{"compound": "interface between Rh (111) and Hf-terminated HfB2 (0001)", "method": "r2SCAN+rVV10", "equilibrium interfacial distance d0 [angstrom]": 2.25}
{"compound": "ferroelectric orthorhombic ZrO2 (100)/Ni (100) stack", "method": "r2SCAN+rVV10", "remark": "this method missed its lab check", "optical dielectric constant of the film along the surface normal": 4.90}
{"compound": "Cs2P3 (111) deposited on GaSb (100)", "method": "r2SCAN+rVV10 with HSE06 band edges", "VBO (Cs2P3 relative to GaSb) [eV]": 0.09, "CBO (Cs2P3 relative to GaSb) [eV]": 0.86}
{"compound": "Si2CN4 (100)/LiI (110) stack", "method": "r2SCAN+rVV10", "work of separation W_sep [J m-2]": 0.51, "minimum interfacial distance [angstrom]": 1.96, "dipole potential step across the interface [eV]": -0.01}
{"compound": "amorphous-SiO2/mostly crystalline HfO2 interface with a layer of phosphorus oxide", "method": "r2SCAN with HSE06's opening", "remark": "a learned potential made the glass", "calculated slab Eg [eV]": 4.727}
{"compound": "Te in place of Si at the interface of NiSi2(110) on Si(110)", "system": "1.59×10¹⁴ per cm²", "method": "HSE06", "remark": "an idealized interface; the same calculation in r2SCAN failed its lab check", "Schottky barrier height for electrons [eV]": 0.28, "hole barrier height [eV]": 0.87}
{"compound": "Pb/diamond (111) interface", "method": "r2SCAN", "interfacial energy σ [J m-2]": 3.73}
{"compound": "Pbcn Rh2S3(001) on Ia-3d Y3Al5O12(110)", "method": "r2SCAN+rVV10 with HSE06 band edges", "VBO (Rh2S3 relative to Y3Al5O12) [eV]": 1.26, "CBO (Rh2S3 relative to Y3Al5O12) [eV]": -3.84}
{"compound": "LaAlxY1−xO3 (x = 0.75)/PbSnO3, coherently strained to (001)-oriented NdScO3", "method": "a dielectric-dependent hybrid + SOC", "VBO (LaAl0.75Y0.25O3 relative to PbSnO3) [eV]": -0.569, "calculated bandgap of LaAl0.75Y0.25O3 [eV]": 6.335, "calculated bandgap of PbSnO3 [eV]": 3.064}
{"compound": "MgWO4 (110) deposited on cubic C (110)", "method": "r2SCAN+rVV10 with HSE06 band edges", "VBO (MgWO4 relative to C) [eV]": -2.43, "CBO (MgWO4 relative to C) [eV]": -2.92}
{"compound": "Y(0001) on B-ended YB2(0001) (aluminium diboride structure)", "method": "r2SCAN+rVV10", "work of separation W_sep [J m-2]": 5.13, "work of adhesion (capped at twice the metal surface energy) [J m-2]": 2.42, "contact angle θ [°]": 0, "equilibrium interfacial distance d0 [angstrom]": 1.80}
{"compound": "CuCl (110)/CuInS2 (110) stack", "method": "r2SCAN+rVV10", "ideal work of separation [J m-2]": 0.83, "minimum distance across the interface [angstrom]": 2.19, "potential energy step across the interfacial dipole layer [eV]": 0.05}
{"compound": "Ti2Pd3/AlSb (001) interface", "method": "r2SCAN with HSE06 band edges", "remark": "this method failed its lab check", "n-type Schottky barrier height [eV]": 1.04, "p-type Schottky barrier height [eV]": 0.53}
{"compound": "ScRh3 (100)/MgO (100) stack", "method": "r2SCAN+rVV10", "remark": "this method failed a lab check: work of separation", "work of separation W_sep [J m-2]": 1.11}
{"compound": "AuGa2/diamond (110) interface", "method": "r2SCAN with HSE06 band edges", "remark": "this method failed its lab check", "n-type Schottky barrier height [eV]": 4.17, "p-type Schottky barrier height [eV]": 1.13}
{"compound": "ThRh3 (111)/LaB6 (111) stack", "method": "r2SCAN+rVV10", "work of separation W_sep [J m-2]": 4.27, "minimum interfacial distance [angstrom]": 2.25, "contact potential difference V_CPD [eV]": 0.05}